Relaxed structures from a DFT study of the reaction SnH2* → SnH* + H* (decomposition of an adsorbed fragment; the group's H moves to a surface Si atom that is two bonds from its site) bridging the two atoms of one dimer (Si and Si) on otherwise clean Si0.5Ge0.5(001)-2×1, strained to the lattice of Si (−2.0%)

They can include metastable forms and reference structures, such as a clean host or a free molecule. Learned potentials proposed many of the starting structures, and made any amorphous part.

A slab (Ge55H34Si57Sn), relaxed in r2SCAN+rVV10 with the first 64 atoms held:
147
Lattice="15.3748 0 0 0 15.3748 0 0 0 25" pbc="T T F"
H 1.922 0.803 6.033
H 5.766 0.766 6
H 9.609 0.803 6.033
H 13.453 0.766 6
H 1.922 3.04 6.033
H 9.609 3.04 6.033
H 5.766 3.078 6
H 13.453 3.078 6
H 1.922 4.647 6.033
H 5.766 4.647 6.033
H 9.609 4.61 6
H 13.453 4.61 6
H 1.922 6.884 6.033
H 5.766 6.884 6.033
H 9.609 6.921 6
H 13.453 6.921 6
H 1.922 8.453 6
H 5.766 8.453 6
H 9.609 8.453 6
H 13.453 8.491 6.033
H 13.453 10.728 6.033
H 1.922 10.765 6
H 5.766 10.765 6
H 9.609 10.765 6
H 1.922 12.335 6.033
H 5.766 12.335 6.033
H 9.609 12.297 6
H 13.453 12.335 6.033
H 1.922 14.571 6.033
H 5.766 14.571 6.033
H 9.609 14.609 6
H 13.453 14.571 6.033
Si 1.922 1.922 7.018
Ge 5.766 1.922 7.018
Si 9.609 1.922 7.018
Ge 13.453 1.922 7.018
Si 1.922 5.766 7.018
Si 5.766 5.766 7.018
Ge 9.609 5.766 7.018
Ge 13.453 5.766 7.018
Ge 1.922 9.609 7.018
Ge 5.766 9.609 7.018
Ge 9.609 9.609 7.018
Si 13.453 9.609 7.018
Si 1.922 13.453 7.018
Si 5.766 13.453 7.018
Ge 9.609 13.453 7.018
Si 13.453 13.453 7.018
Si 0 1.922 8.424
Ge 3.844 1.922 8.424
Si 7.687 1.922 8.424
Ge 11.531 1.922 8.424
Ge 0 5.766 8.424
Si 3.844 5.766 8.424
Ge 7.687 5.766 8.424
Ge 11.531 5.766 8.424
Ge 0 9.609 8.424
Si 3.844 9.609 8.424
Si 7.687 9.609 8.424
Si 11.531 9.609 8.424
Ge 0 13.453 8.424
Ge 3.844 13.453 8.424
Si 7.687 13.453 8.424
Si 11.531 13.453 8.424
Si 7.691 0.002 9.776
Si 15.345 0.028 9.806
Ge 7.626 3.817 9.839
Si 11.563 3.839 9.824
Ge 15.293 3.813 9.837
Si 3.85 3.87 9.786
Si 0.017 7.688 9.821
Ge 3.89 7.69 9.82
Ge 3.843 11.503 9.837
Si 7.669 11.53 9.788
Si 11.525 11.532 9.773
Si 15.339 11.534 9.818
Ge 3.872 0 9.867
Ge 7.708 7.712 9.853
Ge 11.574 7.716 9.852
Ge 11.58 15.343 9.863
Si 1.886 0.032 11.122
Ge 1.924 3.816 11.143
Si 1.931 7.721 11.127
Si 1.868 11.513 11.131
Si 9.6 11.524 11.099
Si 9.583 15.355 11.136
Ge 9.62 3.792 11.16
Si 9.647 7.71 11.202
Si 13.51 0 11.304
Si 13.399 3.811 11.296
Ge 5.685 3.854 11.323
Ge 13.528 7.707 11.319
Ge 5.784 11.523 11.309
Ge 13.42 11.548 11.263
Ge 5.835 15.371 11.311
Ge 5.797 7.707 11.361
Si 9.573 13.437 12.448
Si 1.923 1.887 12.508
Si 9.586 1.855 12.517
Ge 1.923 5.799 12.518
Si 1.904 9.618 12.472
Si 9.571 9.643 12.486
Ge 1.896 13.47 12.481
Ge 9.598 5.755 12.551
Si 13.431 1.913 12.688
Si 13.51 9.644 12.727
Si 13.48 13.471 12.713
Ge 5.708 1.92 12.802
Ge 13.523 5.722 12.762
Ge 5.784 5.767 12.838
Ge 5.772 13.449 12.815
Ge 5.776 9.634 12.857
Ge 11.449 1.833 14.039
Ge 0.043 2.04 14.024
Si 3.676 9.516 14.041
Ge 11.479 9.6 13.991
Si 0.106 9.707 14.011
Si 0.045 13.277 14.045
Ge 11.445 13.637 13.989
Si 3.674 1.785 14.069
Ge 7.766 2.004 14.129
Si 0.121 5.631 14.126
Ge 11.515 5.791 14.143
Si 7.85 9.737 14.083
Si 7.83 13.325 14.055
Si 3.72 13.619 14.082
Ge 7.81 5.671 14.195
Ge 3.756 5.949 14.181
Si 0.958 7.688 14.803
Ge 2.804 11.572 14.844
Si 8.703 15.334 14.824
Ge 2.817 3.847 14.912
Si 10.513 3.818 14.888
Ge 10.499 11.609 14.88
Ge 0.908 15.317 14.898
Si 8.385 7.754 15.206
Si 10.796 7.737 15.278
Si 0.506 11.491 15.534
Si 0.519 3.828 15.609
Si 3.154 7.804 15.604
Si 8.217 11.548 15.587
Ge 3.284 0.01 15.716
Ge 10.979 0.014 15.704
Ge 8.267 3.804 15.812
Sn 9.524 7.819 17.519
H 9.594 6.405 18.475
H 9.626 9.235 18.466

A slab (Ge55H34Si57Sn), relaxed in r2SCAN+rVV10 with the first 64 atoms held:
147
Lattice="15.3748 0 0 0 15.3748 0 0 0 25" pbc="T T F"
H 1.922 0.803 6.033
H 5.766 0.766 6
H 9.609 0.803 6.033
H 13.453 0.766 6
H 1.922 3.04 6.033
H 9.609 3.04 6.033
H 5.766 3.078 6
H 13.453 3.078 6
H 1.922 4.647 6.033
H 5.766 4.647 6.033
H 9.609 4.61 6
H 13.453 4.61 6
H 1.922 6.884 6.033
H 5.766 6.884 6.033
H 9.609 6.921 6
H 13.453 6.921 6
H 1.922 8.453 6
H 5.766 8.453 6
H 9.609 8.453 6
H 13.453 8.491 6.033
H 13.453 10.728 6.033
H 1.922 10.765 6
H 5.766 10.765 6
H 9.609 10.765 6
H 1.922 12.335 6.033
H 5.766 12.335 6.033
H 9.609 12.297 6
H 13.453 12.335 6.033
H 1.922 14.571 6.033
H 5.766 14.571 6.033
H 9.609 14.609 6
H 13.453 14.571 6.033
Si 1.922 1.922 7.018
Ge 5.766 1.922 7.018
Si 9.609 1.922 7.018
Ge 13.453 1.922 7.018
Si 1.922 5.766 7.018
Si 5.766 5.766 7.018
Ge 9.609 5.766 7.018
Ge 13.453 5.766 7.018
Ge 1.922 9.609 7.018
Ge 5.766 9.609 7.018
Ge 9.609 9.609 7.018
Si 13.453 9.609 7.018
Si 1.922 13.453 7.018
Si 5.766 13.453 7.018
Ge 9.609 13.453 7.018
Si 13.453 13.453 7.018
Si 0 1.922 8.424
Ge 3.844 1.922 8.424
Si 7.687 1.922 8.424
Ge 11.531 1.922 8.424
Ge 0 5.766 8.424
Si 3.844 5.766 8.424
Ge 7.687 5.766 8.424
Ge 11.531 5.766 8.424
Ge 0 9.609 8.424
Si 3.844 9.609 8.424
Si 7.687 9.609 8.424
Si 11.531 9.609 8.424
Ge 0 13.453 8.424
Ge 3.844 13.453 8.424
Si 7.687 13.453 8.424
Si 11.531 13.453 8.424
Si 7.667 0 9.79
Si 15.32 0.029 9.813
Ge 7.674 3.814 9.831
Si 11.604 3.844 9.828
Ge 15.333 3.814 9.842
Si 3.893 3.867 9.786
Ge 3.828 7.688 9.82
Ge 11.534 7.719 9.85
Si 15.341 7.687 9.827
Ge 3.878 11.504 9.833
Si 7.7 11.528 9.768
Si 11.561 11.532 9.778
Si 15.369 11.534 9.813
Ge 7.665 7.715 9.85
Ge 11.548 15.343 9.86
Ge 3.834 15.373 9.873
Si 1.85 0.029 11.147
Ge 1.979 3.815 11.144
Si 1.868 7.716 11.142
Si 1.908 11.512 11.118
Si 9.622 11.521 11.081
Ge 9.665 3.801 11.161
Si 9.594 7.723 11.194
Si 9.559 15.348 11.152
Si 13.468 0.007 11.299
Ge 5.748 3.837 11.31
Si 13.447 3.829 11.306
Ge 5.736 7.701 11.342
Ge 13.47 7.714 11.329
Ge 5.838 11.528 11.287
Ge 13.472 11.546 11.27
Ge 5.79 15.366 11.318
Si 9.593 13.41 12.45
Si 1.925 1.896 12.523
Si 9.603 1.864 12.517
Ge 1.917 5.788 12.536
Ge 9.659 5.774 12.537
Si 1.906 9.629 12.468
Si 9.639 9.655 12.48
Ge 1.909 13.448 12.493
Si 13.445 1.922 12.685
Si 13.488 9.649 12.745
Si 13.501 13.483 12.702
Ge 5.721 1.918 12.813
Ge 13.488 5.737 12.786
Ge 5.744 5.759 12.807
Ge 5.751 9.633 12.816
Ge 5.795 13.433 12.812
Ge 0.043 1.868 14.041
Si 0.102 9.547 14.002
Si 7.83 9.638 14.027
Si 3.674 9.707 14.036
Ge 11.467 9.731 14.03
Ge 11.471 13.328 13.974
Ge 7.794 1.768 14.113
Si 3.689 1.997 14.082
Ge 11.476 2.061 14.058
Ge 7.782 5.821 14.142
Si 0.094 5.912 14.122
Si 3.747 13.276 14.079
Si 7.849 13.544 14.065
Si 0.049 13.57 14.07
Ge 3.757 5.635 14.221
Ge 11.468 5.677 14.156
Si 2.798 7.699 14.816
Si 0.95 11.564 14.779
Si 8.787 11.583 14.84
Si 0.954 3.893 14.851
Ge 2.856 15.31 14.882
Ge 10.551 15.365 14.863
Ge 8.783 3.798 14.998
Si 10.901 7.737 15.192
Si 8.489 7.783 15.273
Si 0.572 7.767 15.522
Si 8.267 15.296 15.612
Si 11.085 3.829 15.669
Ge 3.221 11.489 15.665
Ge 11.065 11.555 15.698
Ge 0.475 15.372 15.689
Ge 3.212 3.741 15.755
Sn 9.787 7.838 17.507
H 9.676 6.426 18.463
H 9.698 9.255 18.456

A slab (Ge55H34Si57Sn), relaxed in r2SCAN+rVV10 with the first 64 atoms held:
147
Lattice="15.3748 0 0 0 15.3748 0 0 0 25" pbc="T T F"
H 1.922 0.803 6.033
H 5.766 0.766 6
H 9.609 0.803 6.033
H 13.453 0.766 6
H 1.922 3.04 6.033
H 9.609 3.04 6.033
H 5.766 3.078 6
H 13.453 3.078 6
H 1.922 4.647 6.033
H 5.766 4.647 6.033
H 9.609 4.61 6
H 13.453 4.61 6
H 1.922 6.884 6.033
H 5.766 6.884 6.033
H 9.609 6.921 6
H 13.453 6.921 6
H 1.922 8.453 6
H 5.766 8.453 6
H 9.609 8.453 6
H 13.453 8.491 6.033
H 13.453 10.728 6.033
H 1.922 10.765 6
H 5.766 10.765 6
H 9.609 10.765 6
H 1.922 12.335 6.033
H 5.766 12.335 6.033
H 9.609 12.297 6
H 13.453 12.335 6.033
H 1.922 14.571 6.033
H 5.766 14.571 6.033
H 9.609 14.609 6
H 13.453 14.571 6.033
Si 1.922 1.922 7.018
Ge 5.766 1.922 7.018
Si 9.609 1.922 7.018
Ge 13.453 1.922 7.018
Si 1.922 5.766 7.018
Si 5.766 5.766 7.018
Ge 9.609 5.766 7.018
Ge 13.453 5.766 7.018
Ge 1.922 9.609 7.018
Ge 5.766 9.609 7.018
Ge 9.609 9.609 7.018
Si 13.453 9.609 7.018
Si 1.922 13.453 7.018
Si 5.766 13.453 7.018
Ge 9.609 13.453 7.018
Si 13.453 13.453 7.018
Si 0 1.922 8.424
Ge 3.844 1.922 8.424
Si 7.687 1.922 8.424
Ge 11.531 1.922 8.424
Ge 0 5.766 8.424
Si 3.844 5.766 8.424
Ge 7.687 5.766 8.424
Ge 11.531 5.766 8.424
Ge 0 9.609 8.424
Si 3.844 9.609 8.424
Si 7.687 9.609 8.424
Si 11.531 9.609 8.424
Ge 0 13.453 8.424
Ge 3.844 13.453 8.424
Si 7.687 13.453 8.424
Si 11.531 13.453 8.424
Si 7.685 0.001 9.782
Si 15.334 0.029 9.812
Ge 7.651 3.815 9.841
Si 11.586 3.842 9.824
Ge 15.305 3.812 9.835
Si 3.862 3.869 9.792
Ge 3.863 7.69 9.809
Ge 7.693 7.716 9.843
Si 15.368 7.688 9.829
Ge 3.85 11.504 9.842
Si 7.679 11.529 9.779
Si 11.541 11.53 9.771
Si 15.351 11.532 9.813
Ge 3.862 0.001 9.863
Ge 11.561 7.717 9.86
Ge 11.565 15.341 9.869
Si 1.879 0.035 11.122
Ge 1.933 3.819 11.147
Si 1.913 7.724 11.125
Si 1.875 11.513 11.135
Si 9.608 11.52 11.082
Ge 9.65 3.8 11.162
Si 9.616 7.722 11.196
Si 9.57 15.347 11.154
Ge 5.818 -0.001 11.308
Ge 5.713 3.842 11.322
Si 13.422 3.82 11.301
Ge 5.772 7.707 11.328
Ge 13.509 7.705 11.345
Ge 5.804 11.535 11.305
Ge 13.444 11.536 11.257
Si 13.494 15.372 11.312
Si 1.928 1.889 12.511
Si 9.6 1.864 12.519
Ge 1.92 5.805 12.517
Ge 9.666 5.772 12.539
Si 1.907 9.617 12.476
Si 9.642 9.654 12.481
Si 9.586 13.408 12.452
Ge 1.904 13.474 12.479
Si 13.44 1.915 12.69
Si 13.49 9.649 12.75
Si 13.492 13.461 12.704
Ge 5.715 1.918 12.817
Ge 13.5 5.717 12.793
Ge 5.756 5.776 12.806
Ge 5.753 9.627 12.823
Ge 5.782 13.453 12.818
Ge 0.049 2.047 14.03
Si 7.835 9.635 14.026
Si 0.104 9.71 14.01
Ge 11.469 9.732 14.034
Si 0.053 13.28 14.041
Ge 11.464 13.318 13.976
Si 3.679 1.771 14.075
Ge 7.79 1.768 14.115
Ge 11.472 2.06 14.062
Si 0.119 5.639 14.123
Ge 7.79 5.826 14.144
Si 3.678 9.503 14.05
Si 3.728 13.617 14.079
Si 7.839 13.55 14.067
Ge 11.476 5.669 14.16
Ge 3.75 5.945 14.178
Si 0.959 7.694 14.807
Ge 2.821 11.567 14.843
Si 8.774 11.588 14.842
Ge 2.825 3.834 14.911
Ge 0.909 15.321 14.9
Ge 10.553 15.36 14.862
Ge 8.774 3.798 15.004
Si 10.916 7.734 15.194
Si 8.503 7.784 15.276
Si 0.524 11.495 15.527
Si 0.53 3.839 15.607
Si 3.161 7.795 15.613
Si 8.27 15.297 15.614
Ge 3.288 -0.001 15.722
Si 11.077 3.825 15.674
Ge 11.053 11.553 15.704
Sn 9.797 7.831 17.51
H 9.687 6.419 18.465
H 9.715 9.249 18.458

A slab (Ge55H34Si57Sn), relaxed in r2SCAN+rVV10 with the first 64 atoms held:
147
Lattice="15.3748 0 0 0 15.3748 0 0 0 25" pbc="T T F"
H 1.922 0.803 6.033
H 5.766 0.766 6
H 9.609 0.803 6.033
H 13.453 0.766 6
H 1.922 3.04 6.033
H 9.609 3.04 6.033
H 5.766 3.078 6
H 13.453 3.078 6
H 1.922 4.647 6.033
H 5.766 4.647 6.033
H 9.609 4.61 6
H 13.453 4.61 6
H 1.922 6.884 6.033
H 5.766 6.884 6.033
H 9.609 6.921 6
H 13.453 6.921 6
H 1.922 8.453 6
H 5.766 8.453 6
H 9.609 8.453 6
H 13.453 8.491 6.033
H 13.453 10.728 6.033
H 1.922 10.765 6
H 5.766 10.765 6
H 9.609 10.765 6
H 1.922 12.335 6.033
H 5.766 12.335 6.033
H 9.609 12.297 6
H 13.453 12.335 6.033
H 1.922 14.571 6.033
H 5.766 14.571 6.033
H 9.609 14.609 6
H 13.453 14.571 6.033
Si 1.922 1.922 7.018
Ge 5.766 1.922 7.018
Si 9.609 1.922 7.018
Ge 13.453 1.922 7.018
Si 1.922 5.766 7.018
Si 5.766 5.766 7.018
Ge 9.609 5.766 7.018
Ge 13.453 5.766 7.018
Ge 1.922 9.609 7.018
Ge 5.766 9.609 7.018
Ge 9.609 9.609 7.018
Si 13.453 9.609 7.018
Si 1.922 13.453 7.018
Si 5.766 13.453 7.018
Ge 9.609 13.453 7.018
Si 13.453 13.453 7.018
Si 0 1.922 8.424
Ge 3.844 1.922 8.424
Si 7.687 1.922 8.424
Ge 11.531 1.922 8.424
Ge 0 5.766 8.424
Si 3.844 5.766 8.424
Ge 7.687 5.766 8.424
Ge 11.531 5.766 8.424
Ge 0 9.609 8.424
Si 3.844 9.609 8.424
Si 7.687 9.609 8.424
Si 11.531 9.609 8.424
Ge 0 13.453 8.424
Ge 3.844 13.453 8.424
Si 7.687 13.453 8.424
Si 11.531 13.453 8.424
Si 7.673 0.001 9.782
Si 15.322 0.027 9.81
Ge 7.656 3.816 9.833
Si 11.586 3.841 9.83
Ge 15.327 3.815 9.844
Si 3.887 3.868 9.784
Ge 3.848 7.687 9.827
Ge 11.546 7.72 9.846
Si 15.355 7.689 9.821
Ge 3.864 11.503 9.827
Si 7.698 11.528 9.769
Si 11.554 11.533 9.78
Si 15.354 11.536 9.819
Ge 3.833 -0.001 9.874
Ge 7.682 7.71 9.86
Ge 11.558 15.343 9.857
Si 1.848 0.027 11.149
Ge 1.974 3.815 11.144
Si 1.88 7.716 11.139
Si 1.898 11.511 11.118
Si 9.617 11.523 11.089
Si 9.564 15.352 11.139
Ge 9.642 3.791 11.166
Si 9.621 7.713 11.206
Ge 5.799 0.002 11.306
Si 13.478 0.002 11.299
Ge 5.73 3.847 11.317
Si 13.431 3.821 11.3
Ge 13.486 7.729 11.315
Ge 5.824 11.514 11.271
Ge 13.456 11.561 11.286
Ge 5.756 7.685 11.361
Si 9.644 13.427 12.442
Si 1.924 1.897 12.523
Si 9.599 1.852 12.525
Ge 1.926 5.791 12.536
Si 1.907 9.627 12.464
Si 9.641 9.652 12.49
Ge 1.899 13.444 12.496
Ge 9.604 5.758 12.553
Si 13.439 1.921 12.679
Ge 13.516 5.744 12.749
Si 13.487 9.652 12.749
Si 13.464 13.493 12.731
Ge 5.725 1.915 12.807
Ge 5.781 5.751 12.845
Ge 5.754 9.635 12.817
Ge 5.758 13.43 12.772
Ge 11.468 1.825 14.043
Ge 0.038 1.871 14.034
Si 0.105 9.553 13.998
Si 7.828 9.628 14.041
Si 3.673 9.701 14.032
Ge 11.467 9.742 14.042
Si 7.816 13.437 14.009
Ge 11.43 13.492 14.028
Si 3.691 1.995 14.078
Ge 7.78 2.008 14.141
Ge 11.522 5.801 14.141
Si 0.101 5.923 14.12
Si 3.737 13.271 14.081
Si 0.034 13.578 14.071
Ge 3.767 5.631 14.222
Ge 7.817 5.672 14.197
Si 0.95 3.896 14.843
Si 2.801 7.691 14.816
Si 0.945 11.576 14.778
Si 8.864 11.55 14.84
Si 8.795 15.37 14.833
Si 10.538 3.817 14.886
Ge 2.857 15.31 14.882
Si 8.428 7.728 15.246
Si 10.842 7.782 15.234
Si 0.573 7.776 15.522
Ge 0.477 0.004 15.686
Ge 3.205 3.74 15.749
Ge 3.218 11.481 15.664
Ge 11.122 11.609 15.67
Ge 11.057 15.338 15.683
Ge 8.29 3.811 15.811
Sn 9.658 7.823 17.515
H 9.662 6.404 18.465
H 9.612 9.237 18.47

A slab (Ge55H34Si57Sn), relaxed in r2SCAN+rVV10 with the first 64 atoms held:
147
Lattice="15.3748 0 0 0 15.3748 0 0 0 25" pbc="T T F"
H 1.922 0.803 6.033
H 5.766 0.766 6
H 9.609 0.803 6.033
H 13.453 0.766 6
H 1.922 3.04 6.033
H 9.609 3.04 6.033
H 5.766 3.078 6
H 13.453 3.078 6
H 1.922 4.647 6.033
H 5.766 4.647 6.033
H 9.609 4.61 6
H 13.453 4.61 6
H 1.922 6.884 6.033
H 5.766 6.884 6.033
H 9.609 6.921 6
H 13.453 6.921 6
H 1.922 8.453 6
H 5.766 8.453 6
H 9.609 8.453 6
H 13.453 8.491 6.033
H 13.453 10.728 6.033
H 1.922 10.765 6
H 5.766 10.765 6
H 9.609 10.765 6
H 1.922 12.335 6.033
H 5.766 12.335 6.033
H 9.609 12.297 6
H 13.453 12.335 6.033
H 1.922 14.571 6.033
H 5.766 14.571 6.033
H 9.609 14.609 6
H 13.453 14.571 6.033
Si 1.922 1.922 7.018
Ge 5.766 1.922 7.018
Si 9.609 1.922 7.018
Ge 13.453 1.922 7.018
Si 1.922 5.766 7.018
Si 5.766 5.766 7.018
Ge 9.609 5.766 7.018
Ge 13.453 5.766 7.018
Ge 1.922 9.609 7.018
Ge 5.766 9.609 7.018
Ge 9.609 9.609 7.018
Si 13.453 9.609 7.018
Si 1.922 13.453 7.018
Si 5.766 13.453 7.018
Ge 9.609 13.453 7.018
Si 13.453 13.453 7.018
Si 0 1.922 8.424
Ge 3.844 1.922 8.424
Si 7.687 1.922 8.424
Ge 11.531 1.922 8.424
Ge 0 5.766 8.424
Si 3.844 5.766 8.424
Ge 7.687 5.766 8.424
Ge 11.531 5.766 8.424
Ge 0 9.609 8.424
Si 3.844 9.609 8.424
Si 7.687 9.609 8.424
Si 11.531 9.609 8.424
Ge 0 13.453 8.424
Ge 3.844 13.453 8.424
Si 7.687 13.453 8.424
Si 11.531 13.453 8.424
Si 7.675 0 9.784
Si 15.33 0.028 9.808
Ge 7.649 3.816 9.83
Si 11.582 3.841 9.829
Ge 15.322 3.815 9.846
Si 3.879 3.868 9.781
Ge 3.856 7.688 9.829
Ge 11.548 7.718 9.843
Si 15.363 7.687 9.817
Ge 3.868 11.503 9.829
Si 7.691 11.529 9.776
Si 11.544 11.533 9.78
Si 15.357 11.536 9.821
Ge 7.681 7.71 9.86
Ge 11.563 15.345 9.854
Ge 3.843 15.372 9.877
Si 1.855 0.029 11.146
Ge 1.97 3.816 11.145
Si 1.885 7.717 11.137
Si 1.901 11.513 11.12
Si 9.614 11.524 11.097
Si 9.573 15.355 11.135
Ge 9.636 3.792 11.16
Si 9.627 7.71 11.2
Si 13.484 0.011 11.292
Ge 5.72 3.846 11.308
Si 13.424 3.822 11.302
Ge 13.491 7.718 11.303
Ge 5.817 11.513 11.287
Ge 13.447 11.56 11.277
Ge 5.807 15.362 11.319
Ge 5.76 7.696 11.372
Si 9.578 13.436 12.448
Si 1.919 1.896 12.522
Si 9.588 1.855 12.517
Ge 1.919 5.793 12.535
Ge 9.592 5.756 12.549
Si 1.906 9.627 12.465
Si 9.569 9.643 12.484
Ge 1.901 13.449 12.497
Si 13.434 1.922 12.683
Si 13.508 9.645 12.726
Si 13.486 13.495 12.713
Ge 5.714 1.917 12.798
Ge 5.77 5.746 12.837
Ge 13.509 5.745 12.756
Ge 5.773 9.635 12.845
Ge 5.784 13.426 12.804
Ge 11.453 1.835 14.034
Ge 0.035 1.869 14.035
Si 0.107 9.547 14.002
Ge 11.476 9.601 13.988
Si 3.676 9.699 14.029
Ge 11.45 13.646 13.99
Si 3.686 1.993 14.076
Ge 7.767 2.007 14.126
Ge 11.505 5.803 14.141
Si 0.097 5.921 14.121
Si 7.843 9.737 14.077
Si 3.743 13.266 14.081
Si 7.835 13.318 14.051
Si 0.04 13.579 14.074
Ge 3.761 5.629 14.22
Ge 7.801 5.665 14.191
Si 0.945 3.893 14.845
Si 2.799 7.692 14.813
Si 0.94 11.572 14.779
Si 8.695 15.334 14.82
Si 10.52 3.821 14.886
Ge 10.505 11.614 14.88
Ge 2.86 15.304 14.881
Si 8.365 7.751 15.202
Si 10.776 7.743 15.276
Si 0.57 7.771 15.528
Si 8.22 11.544 15.582
Ge 0.477 0.005 15.689
Ge 10.973 0.02 15.702
Ge 3.2 3.738 15.748
Ge 3.21 11.478 15.661
Ge 8.273 3.804 15.809
Sn 9.505 7.826 17.515
H 9.577 6.411 18.471
H 9.6 9.239 18.468

A slab (Ge55H34Si57Sn), relaxed in r2SCAN+rVV10 with the first 64 atoms held:
147
Lattice="15.3748 0 0 0 15.3748 0 0 0 25" pbc="T T F"
H 1.922 0.803 6.033
H 5.766 0.766 6
H 9.609 0.803 6.033
H 13.453 0.766 6
H 1.922 3.04 6.033
H 9.609 3.04 6.033
H 5.766 3.078 6
H 13.453 3.078 6
H 1.922 4.647 6.033
H 5.766 4.647 6.033
H 9.609 4.61 6
H 13.453 4.61 6
H 1.922 6.884 6.033
H 5.766 6.884 6.033
H 9.609 6.921 6
H 13.453 6.921 6
H 1.922 8.453 6
H 5.766 8.453 6
H 9.609 8.453 6
H 13.453 8.491 6.033
H 13.453 10.728 6.033
H 1.922 10.765 6
H 5.766 10.765 6
H 9.609 10.765 6
H 1.922 12.335 6.033
H 5.766 12.335 6.033
H 9.609 12.297 6
H 13.453 12.335 6.033
H 1.922 14.571 6.033
H 5.766 14.571 6.033
H 9.609 14.609 6
H 13.453 14.571 6.033
Si 1.922 1.922 7.018
Ge 5.766 1.922 7.018
Si 9.609 1.922 7.018
Ge 13.453 1.922 7.018
Si 1.922 5.766 7.018
Si 5.766 5.766 7.018
Ge 9.609 5.766 7.018
Ge 13.453 5.766 7.018
Ge 1.922 9.609 7.018
Ge 5.766 9.609 7.018
Ge 9.609 9.609 7.018
Si 13.453 9.609 7.018
Si 1.922 13.453 7.018
Si 5.766 13.453 7.018
Ge 9.609 13.453 7.018
Si 13.453 13.453 7.018
Si 0 1.922 8.424
Ge 3.844 1.922 8.424
Si 7.687 1.922 8.424
Ge 11.531 1.922 8.424
Ge 0 5.766 8.424
Si 3.844 5.766 8.424
Ge 7.687 5.766 8.424
Ge 11.531 5.766 8.424
Ge 0 9.609 8.424
Si 3.844 9.609 8.424
Si 7.687 9.609 8.424
Si 11.531 9.609 8.424
Ge 0 13.453 8.424
Ge 3.844 13.453 8.424
Si 7.687 13.453 8.424
Si 11.531 13.453 8.424
Si 7.67 0 9.782
Si 15.327 0.03 9.804
Ge 7.646 3.816 9.831
Si 11.576 3.84 9.833
Ge 15.319 3.815 9.848
Si 3.883 3.869 9.785
Ge 3.856 7.685 9.825
Si 15.368 7.685 9.813
Ge 3.868 11.501 9.828
Si 7.694 11.527 9.774
Si 11.552 11.532 9.774
Si 15.357 11.534 9.818
Ge 3.83 0.002 9.869
Ge 7.694 7.716 9.874
Ge 11.544 7.721 9.85
Ge 11.556 15.345 9.856
Si 1.848 0.029 11.146
Ge 1.97 3.816 11.144
Si 1.887 7.713 11.136
Si 1.9 11.509 11.118
Si 9.623 11.517 11.086
Si 9.565 15.364 11.141
Ge 9.627 3.802 11.163
Si 9.639 7.72 11.238
Ge 5.791 0.007 11.3
Si 13.483 0.014 11.286
Si 13.42 3.82 11.304
Ge 5.723 3.858 11.319
Ge 13.499 7.7 11.293
Ge 5.819 11.505 11.283
Ge 13.45 11.551 11.275
Ge 5.756 7.68 11.365
Si 9.583 13.422 12.426
Si 1.915 1.896 12.523
Si 9.58 1.86 12.528
Ge 1.923 5.791 12.536
Si 1.908 9.624 12.462
Si 9.584 9.678 12.529
Ge 1.893 13.446 12.49
Ge 9.587 5.758 12.577
Si 13.43 1.919 12.684
Si 13.517 9.623 12.71
Si 13.495 13.495 12.696
Ge 5.713 1.922 12.799
Ge 13.498 5.739 12.763
Ge 5.757 9.617 12.829
Ge 5.739 13.441 12.762
Ge 5.798 5.753 12.862
Ge 11.449 1.836 14.039
Ge 0.031 1.868 14.036
Si 0.108 9.536 13.997
Ge 11.526 9.469 14.019
Si 3.672 9.695 14.029
Si 7.793 13.426 13.974
Ge 11.453 13.613 13.953
Si 3.684 2 14.077
Si 0.095 5.917 14.115
Si 7.81 9.595 14.074
Si 3.727 13.274 14.074
Si 0.037 13.576 14.07
Ge 7.751 2.061 14.15
Ge 3.768 5.633 14.218
Ge 7.821 5.74 14.242
Ge 11.505 5.812 14.163
Si 8.707 0.021 14.811
Si 0.946 3.892 14.843
Si 2.795 7.688 14.816
Si 0.935 11.565 14.771
Si 10.526 3.829 14.9
Ge 10.759 11.534 14.941
Ge 2.853 15.314 14.88
Si 8.351 11.546 15.24
Si 10.83 7.705 15.403
Si 8.349 7.758 15.402
Si 0.566 7.764 15.528
Ge 0.471 0.002 15.688
Ge 3.201 3.744 15.747
Ge 3.206 11.48 15.653
Ge 10.984 15.365 15.68
Ge 8.283 3.849 15.836
H 7.952 11.621 16.672
Sn 9.611 8.081 17.719
H 9.577 6.314 17.907
